At the r²SCAN+rVV10 on rescaled rev-vdW-DF2 geometries level, inward migration of F at the IrSi(011) surface with Si termination (axes b < a < c, the most weakly bound atom of an adsorbed layer of 5.1 F atoms/nm² (4 per cell), with the others left on the surface, from its most stable site up to 2.15 Å deep to that 2.15 to 4.3 Å deep) (remark: not checked against measurements; a host atom moved far off its site; a whole plane shifted sideways, so it may depend on the slab's size) shows an overall barrier (without zero-point energy) of 1.75 eV.
At the binary-encounter-Bethe (BEB) theory on G0W0 levels//ωB97X-D3(BJ) level, gaseous NiPr (name: isopropylnitrene) (remark: not checked against measurements) shows an electron energy at the peak of the ionization cross section of 77 eV.
According to r²SCAN, Nb_Ti substitutional defect in amorphous TiB2 (mean over sites) (remark: a learned potential made the glass) has a Bader charge of Nb of 1.18 e, a Bader volume of Nb of 13.2 Å³, a magnetic moment of Nb of 0 μB and a distance from Nb to its nearest atom of 2.29 Å.
At the B2GP-PLYP-D3(BJ)//ωB97X-D3(BJ) level, the gas-phase dissociative electron attachment e⁻ + BMe2(hfac) → BMe2 + hfac⁻ (hfac: hexafluoroacetylacetonato) (remark: not checked against measurements) shows a thermochemical threshold energy at 0 K of 1.55 eV.
According to HSE, F on O's site next to F on O's site in α-quartz GeO2 (P3121) (charge -1, spin 1/2, about C1 symmetry, nucleus: F with 1 Ge at 1.73 Å, part of the defect, 2.58 Å from the atom with the most spin) (remark: this charge is never the stable one; in a test radical the isotropic part was over 25% off the all-electron value) has a principal ¹⁹F hyperfine value (smallest in size) of 320 MHz, a principal ¹⁹F hyperfine value (middle in size) of 321 MHz, a principal ¹⁹F hyperfine value (largest in size) of 412 MHz and a core-polarization part of the isotropic ¹⁹F hyperfine coupling of -13.3 MHz.
According to HSE06+rVV10 on r²SCAN+rVV10 geometries, one Pb atom on free-standing single-layer h-BN from which one hexagonal ring of six atoms is removed (remark: not checked against measurements; leaving the opening costs more; this method shows no barrier at that structure) has a barrier to pass through the sheet from where it lands of -0.01 eV.
At the PBEsol on HSE06 geometries level, the complex formed by N replacing O and a H interstitial defect in polar orthorhombic hafnium oxide (Pca2_1) (charge +1, spin 1/2, on the O site with 3 Hf at a mean 2.10 Å, about C1 symmetry, nucleus: N with 1 H at 1.02 Å and 3 Hf at 2.13 to 2.49 Å, part of the defect and with the most spin) (remark: this charge is never the stable one; the electron may be partly the host's own) shows an isotropic ¹⁴N hyperfine coupling a of 12.4 MHz, an axial ¹⁴N hyperfine coupling b (A∥ = a + 2b) of 26.3 MHz and a net spin on the atom (in its Voronoi cell) of 0.512 electrons.
According to ωB97M-V//ωB97X-D3(BJ), the gas-phase dissociative electron attachment e⁻ + LaH(OEt)2 → La(OEt)2 + H⁻ (remark: not checked against measurements) has a thermochemical threshold energy at 0 K of 2.13 eV.
At the LC-ωPBE-D3(BJ)/SMD//B3LYP-D4 level, the GeH2(GeH3)-GeH3 + HO2⁻ reaction (aqueous Ge-Ge oxidation, cluster model of Ge) (6 further explicit waters, etchant at 1 mol/L, one-step oxidation) (remark: this method missed its lab check) shows a Gibbs energy of the reactant complex relative to the separated reactants (25 °C) of 18.1 kJ/mol, a Gibbs energy of the transition state relative to the separated reactants (2 Ge-O bonds form, Ge-Ge breaks and O-O breaks, 25 °C) of 153.1 kJ/mol and a Gibbs energy of the product complex relative to the separated reactants (25 °C) of -319.0 kJ/mol.
According to rev-vdW-DF2, the reaction CH3CH2OH* → CH3CHOH* + H* on Ru(0001) precovered with 2.5 acac per nm² (1.59 nm² cell, acac: acetylacetonate) (remark: this method missed its lab check on clean surfaces' barriers; the clean surface's cell may differ in width) has an energy of the transition state less that on the clean surface, both relative to the gas of 0.21 eV.
According to r²SCAN, an O atom (bonded to 1 Ga and 3 Zn; 3.21 Å from the defect) at interstitial H (charge -1; as a hydroxyl; nearest metals Zn at 2.5 Å, Zn at 2.6 Å, Zn at 2.7 Å, Zn at 2.8 Å and Zn at 2.9 Å) in a-GaZnO (Ga:Zn = 1:5) (remark: such values missed their lab check; a learned potential made the glass; metals trap two of the electrons, and in HSE06 such forms are almost never as stable as charge +1; includes a lasting rearrangement of the glass) has a quadrupole coupling C_Q of ¹⁷O of -2.04 MHz and a field-gradient asymmetry η of 0.49.
According to r²SCAN on r²SCAN+rVV10 geometries, a C atom (in C8H13Pt; bonded to H and 2 C; one of 2 alike) of reacted Pt(MeCp)Me3 (split into C8H13Pt (on Ga and N) and CH3 (on Ga)) on clean (10-10) surface of GaN (coverage 1.01 per nm²) (remark: other products may be lower) has a Bader charge of C (ground state) of -0.27 e, a Bader charge of C (with the core hole, counting its charge) of -1.24 e, an adsorbate's gain of Bader electrons with the core hole (which overstates the charge transfer) of 0.32 and a range of the initial-state C 1s shifts over the like atoms (highest less lowest) of 0.27 eV.
According to PBEsol on r²SCAN+rVV10 geometries, rock-salt MgO with 1 Sc for Mg and 1 N for O in 16 formula units (lowest arrangement found, stress-free, space group I4mm, pseudocubic axes a ≤ b ≤ c) (remark: this method missed its lab check) has an optical permittivity along a of 3.38, an optical permittivity along b of 3.38 and an optical permittivity along c of 3.50.
At the HSE level, the complex formed by C replacing S and Cl replacing S in molybdenite (molybdenum disulfide) (P6_3/mmc) (2H polytype, at the measured lattice, charge +1, C3v symmetry) shows a mean distance from C to 3 Mo neighbours (for the defect's C) of 2.002 Å.
At the PBE0-D3(BJ)/SMD//B3LYP-D4 level, the aqueous cleavage of the Ge-O bond of Ge(OGeH3)(OH)2-OGeH3 (a cluster model of GeO2) by HF with H3O⁺ (3 further explicit waters, etchant at 1 mol/L, its parts already together, an alternative to the lowest path found, associative path) (remark: this method missed its lab check) shows a Gibbs energy barrier at 25 °C (largest rise from the reactants or any minimum reached first) of 34.3 kJ/mol.
According to r²SCAN with semicore states, the 102 O atoms in a-InZnO (In:Zn = 5:1) (defect-free, quenched sample 5) (remark: such values missed their lab check; a learned potential made the glass) has a mean size of the quadrupole coupling C_Q of ¹⁷O (over all) of 2.91 MHz, a mean size of the quadrupole coupling C_Q of ¹⁷O (over the 28 bonded to 3 metals) of 4.46 MHz and a mean size of the quadrupole coupling C_Q of ¹⁷O (over the 73 bonded to 4 metals) of 2.34 MHz.
According to r²SCAN+rVV10, a shorted capacitor of polar (Pca21) Hf0.5Zr0.5O2 (001) between Ta-ended TaN(111) electrodes (8 cation planes thick, ordered alloy, rock-salt TaN strained to fit the film, abrupt single-domain model, polarization counted from cubic fluorite, with 1/2 O removed and 1/2 N added for each outermost cation at its top interface, polarized toward the top interface, planes counted from the interface that the polarization points away from) (remark: not checked against measurements; an electrode reconstructed) has an out-of-plane polar cation-anion offset in cation plane 2 of 0.23 Å, an out-of-plane polar cation-anion offset in cation plane 3 of 0.24 Å, an out-of-plane polar cation-anion offset in cation plane 4 of 0.25 Å, an out-of-plane polar cation-anion offset in cation plane 5 of 0.25 Å, an out-of-plane polar cation-anion offset in cation plane 6 of 0.24 Å and an out-of-plane polar cation-anion offset in cation plane 7 of 0.23 Å.
According to r²SCAN, K replacing Al in OsAl (Pm-3m) (rich limits set by the pure elements or spontaneous vacancies, ignoring other compounds) (remark: not checked against measurements) has a solution energy (Os-rich, K from bulk K) of 8.00 eV and a solution energy (Al-rich, K from bulk K) of 8.89 eV.
According to rev-vdW-DF2, the reaction HCHO* → HCO* + H* on Mo(110) precovered with 2.3 acac per nm² (1.75 nm² cell, acac: acetylacetonate) (remark: not checked against measurements; the layer rearranges into a higher form than its reference, and a lower one may exist; the layer has a lower arrangement that the search missed) has a reaction energy (each species adsorbed separately) of -0.42 eV.
At the HSE06 on r²SCAN geometries level, an In atom (bonded to 5 O and 1 H; to 6 O without the defect; 2.09 Å from the defect) at interstitial H (charge -1; as H on metal; nearest metals Ga at 1.8 Å, In at 2.1 Å, In at 2.4 Å, In at 3.3 Å and Ga at 3.5 Å) in a-InGaO (In:Ga = 1:2) (remark: such values missed their lab check, which had only other elements; a learned potential made the glass; usually not the lowest form at this charge; includes a lasting rearrangement of the glass) shows a quadrupole coupling C_Q of ¹¹⁵In of -244 MHz.
According to optB88-vdW//rev-vdW-DF2, the surface step BH2OC(CH3)(CHC(CH3)(O))* → BHOC(CH3)(CHC(CH3)(O))* + H* on the Ir(100) surface (remark: not checked against measurements; a bond is so stretched that an adsorbate may be little more than its pieces; a lower, chelated state may have been missed) has a reaction energy (each species adsorbed separately) of -0.60 eV.
According to r²SCAN with semicore states, an In atom (bonded to 6 O at 2.11 to 2.28 Å) (the lower in coupling of 2 such) in amorphous In-Ga-Zn-O (In:Ga:Zn = 3:2:1) (defect-free, quenched sample 5) (remark: such values missed their lab check, which had only other elements; a learned potential made the glass) has a quadrupole coupling C_Q of ¹¹⁵In of 91 MHz.
At the r²SCAN+rVV10//rev-vdW-DF2 level, the reaction CH3NC(CH2)N* → CH2CN* + CH3N* on Al-terminated NiAl(100) (remark: not checked against measurements) shows a reaction energy (each species adsorbed separately) of 0.42 eV.
According to r²SCAN+rVV10 with HSE06 band edges, B replacing Se in As2Se3 (arsenic triselenide) (C2/m) (on the 4i site with 3 As neighbours at a mean 2.64 Å) (remark: a charge may not be stable; a lower state may be missing; a further charge may be stable; this method missed its lab check) has a highest stable charge of 3 e.